First-principles data

Formula; Case; Functional; Ionization potential [eV]
rubidium oxide; (10-10)-oriented film, approx. thickness 14 Å, K instead of the outermost Rb; r²SCAN; 1.71